First-principles data

* orthorhombic Sr$_{5}$Hf$_{4}$O$_{13}$ in Cmc2$_{1}$: DFT (LDA) (remark: not checked against measurements) low-frequency dielectric constant (at 0 K) 24.7